DFT results

r2SCAN on r2SCAN+rVV10 geometries gives a C atom (in a molecule with no bond to the surface; bonded to O and Ru; C-O 1.14 Å, C-Ru 1.93 Å; one of 2 alike) of intact adsorbed tricarbonyl(1,3-cyclohexadiene)ruthenium on a-SiO$_2$ (4.1 OH/nm²) (coverage 0.69 × 10¹⁴ cm⁻²) (remark: one small patch, and a learned potential made the glass; the surface is metastable, as it has a lower form) a Bader charge on C in the ground state of 1.01 e, a Bader charge on C in the core-hole state, including the charge of the hole of 0.45 e and a core-hole-induced increase in the adsorbate's Bader electron count (overestimates CT) of 0.06.
r2SCAN+rVV10 predicts that a surface O atom (bonded to H and 3 Mg, and to Mg of the adsorbate; 0.1 Å above the adsorbate-free surface's top heavy atom; one of 2 alike) beside the adsorbed product of the step O-H* + MgCp2 → O-Mg(C5H5)* + CpH on hydroxylated MgO(111) (13.1 bridging OH/nm²) (coverage 1.09 × 10¹⁴ cm⁻²) (remark: the product may have lower forms) has a bond distance R(O–H) of 0.96 Å, a distance from O to its nearest bonded Mg neighbour of 2.08 Å, a length of the longest oxygen–magnesium bond of 2.17 Å and a bond length between surface O and adsorbate Mg of 2.09 Å.
r2SCAN ΔSCF on r2SCAN+rVV10 geometries gives an O atom (in C5MoO5; bonded to C; one of 3 alike) of reacted Mo(CO)6 (split into C5MoO5 (on W) and CO (on W)) on pristine tungsten (110) substrate (coverage 0.88 × 10¹⁴ cm⁻²) (remark: not checked against measurements; other products may be lower) a shift in oxygen 1s binding energy, referred to the vacuum level by adding the adsorbate-free surface's work function, from that of oxygen bonded to carbon in molybdenum hexacarbonyl vapor of -2.58 eV, an initial-state part of the O 1s shift (relative to O bonded to C in gaseous hexacarbonylmolybdenum, after adding the adsorbate-free surface's work function) of -0.23 eV and a final-state (screening) part of the O 1s shift (relative to O bonded to C in gaseous hexacarbonylmolybdenum, after adding the adsorbate-free surface's work function) of -2.35 eV.
DFT-r2SCAN predicts that H migration by the interstitial mechanism in β-Si3N4 in P63/m (path: the lowest for long-range travel along one line, charge -1) (remark: a rival form or path lies close; not checked against measurements) has an activation energy for migration under hydrostatic strain, volume change -1.5% of 0.631 eV, an activation energy for migration under hydrostatic strain, volume change +1.5% of 0.847 eV, a migration energy at -2% biaxial strain in the (001) plane of 0.348 eV, a migration energy at +2% biaxial strain in the (001) plane of 1.141 eV, a lowest migration barrier over all orientations with uniaxial stress along [100] giving -1% strain of 0.668 eV and a lowest migration barrier over all orientations with uniaxial stress along [100] giving +1% strain of 0.813 eV.
RPBE gives the asymmetric 33.6° grain boundary (-2 -13 5)/(-3 -3 2) (Σ33) in bcc Mo (remark: not checked against measurements) a specific grain boundary energy of 1.85 J m⁻².
HSE06 ΔSCF on r2SCAN geometries predicts that Y on Si's site in zinc-blende SiGe in F-43m (an ordered alloy, charge +1, atom: Ge with 3 Si at 2.40 to 2.41 Å and 1 Y at 2.86 Å, 2.9 Å from the defect) (remark: such values missed their lab check; one k-point can split like atoms by about 0.3 eV) has a Ge 2p core-level shift relative to the perfect crystal of -0.44 eV.
DFT (LDA) gives oxygen-deficient antipolar Pbca Hf$_{0.5}$Zr$_{0.5}$O$_2$ with cation fractions of 12.5% Gd and 6.25% Si compensated by vacancies at 3.12% of the oxygen positions (zero external stress, random alloy modelled by one Hf$_{13}$Zr$_{13}$Gd$_4$Si$_2$O$_{62}$ SQS) (remark: not checked against measurements; 4f levels left out) a theoretical electronic band gap (counting any defect levels) of 3.67 eV.
PBE0-D3(BJ)//ωB97X-D3(BJ) predicts that the gas-phase ion-pair dissociation e⁻ + NbI$_4$ → NbI$_3$⁺ + I⁻ + e⁻ (remark: not checked against measurements) has a thermochemical threshold at 0 K of 7.33 eV.
rev-vdW-DF2 gives the conversion of adsorbed H$_2$O and adsorbed fluorine into adsorbed HF and adsorbed OH on Cu(111) (remark: this method missed its lab check; a lower minimum lies just before the saddle; the top lies below the separated reactants or products) an activation barrier with respect to the separately adsorbed reactants of 0.23 eV.
DFT-PBEsol predicts that polar orthorhombic (Pca21) ZrO$_2$ with La on 6.25% of the cation sites and compensating vacancies on 1.56% of the O sites ((001) film, ε$_{xx}$ = ε$_{yy}$ = 0%, single SQS cell (Zr$_{30}$La$_2$O$_{63}$)) (remark: not checked against measurements) has a mean strain-clamped static permittivity, electronic plus ionic of 27.5, an ε$_{zz}$^S (static, z along the film normal) of 29.8, a mean high-frequency relative permittivity of 5.46, a static dielectric tensor component ε$_{11}$ at fixed strain, with 1 along the long axis a of 23.5, a κ along b (static, fixed strain) of 29.2 and a static dielectric constant along the polar c axis at fixed strain of 29.8.
RPBE//rev-vdW-DF2 predicts that the reaction SiHCH2CHCH2* → SiCH2CHCH2* + H* on Si-terminated NiSi2(111) (remark: not checked against measurements) has a reaction energy with each species adsorbed separately of 0.13 eV.
r2SCAN+rVV10 gives wurtzite Al0.67Sc0.33N with Zn on 2.08% of the cation sites and Ti on 2.08% of the cation sites (stress-free, one quasi-random Al30Sc16TiZnN48 cell) a cell volume per cation of 23.12 Å3, an axial ratio of 1.525 and a mean wurtzite u value of 0.3963.
PBE0-D3(BJ)//ωB97X-D3(BJ) gives the gas-phase ion-pair formation e⁻ + WO2Me2 → W(O)Me2⁺ + O⁻ + e⁻ (remark: not checked against measurements) a thermochemical threshold at 0 K of 13.47 eV.
HSE06 on r2SCAN geometries predicts that a Ga atom (bonded to 4 O at 1.80 to 1.87 Å) (the lower in coupling of 2 such) in amorphous In-Ga-Zn oxide (In:Ga:Zn = 1:3:2) (defect-free, quenched sample 7) (remark: such values missed their lab check; a learned potential made the glass) has a ⁷¹Ga NMR quadrupolar coupling parameter C_Q of -12.4 MHz.
r2SCAN+rVV10 predicts that a stack of α-In2Se3-type In2S3 (fourfold side down), α-In2Se3-type In2S3 (fourfold side down) and α-In2Se3-type In2S3 (fourfold side up) (bottom to top) in AbBcA BcCaB CbAaC stacking (site order: bottom to top, uppercase = anion) (remark: not checked against measurements; rough, as the gap is nearly or fully closed) has a valence band maximum with respect to the top-side vacuum level, at 0.39 of the Γ→K distance of -5.663 eV, a VBM weight on layer 1 from the bottom of 0.00 %, a VBM weight on layer 2 from the bottom of 52 %, a VBM weight on layer 3 from the bottom of 48 %, an E$_{CBM}$ at Γ w.r.t. the vacuum above the top surface of -5.583 eV and a CBM weight on layer 1 from the bottom of 94 %.
CCSD(T)//ωB97X-D3(BJ) gives gaseous TiMeCl2 (name: dichloro(methyl)titanium) (remark: not checked against measurements) a first vertical ionization energy of 8.60 eV, an adiabatic ionisation energy of 8.18 eV, a VEA of 1.11 eV, an EA_adiab of 1.45 eV and a negative-ion vertical detachment energy of 1.90 eV.